DFT results

Rb2SrCuF6 in I4/mmm; r²SCAN; formation energy: -2.99 eV/atom
TeO3 in P6322; r²SCAN; formation energy: -0.86 eV/atom [experimental value: TeO3 (R-3c): formation enthalpy -348 kJ/mol (298 K)]